Calculated properties

N on O's site in alpha-V2O5 (Pmmn) (site 4e at 0.25 0.57 1.0) was studied in r2SCAN+rVV10 with HSE06 band edges, where its ε(3+/2+) − E_v equals 1.75 eV and its E_c − ε(3+/2+) equals 1.51 eV.
Within HSE06, S on N's site in Ba3ZnON2 (P4/mmm) (remark: further charges may be stable) is found to have an ε(1+/0) − E_v of 1.29 eV and an E_c − ε(1+/0) of 0.00 eV.
Within HSE06, a F substitutional on Se (F_Se) in LaBiCu2O2Se2 (P4mm) (1b position, fractional coordinates 0.5, 0.5, 0.82) is found to have an ε(1+/0) − E_v of 1.01 eV and an E_c − ε(1+/0) of 0.00 eV.
Fe on Ga's site in Ag2Ga2Te3Se (C2) was studied in HSE06, where its ε(0/1-) − E_v equals 0.28 eV and its E_c − ε(0/1-) equals 0.98 eV.